First-principles data

## cubic vanadium cobalt phosphide VCoP (space group F-43m, #216)
DFT-r2SCAN results
ΔHf: -0.57 eV atom⁻¹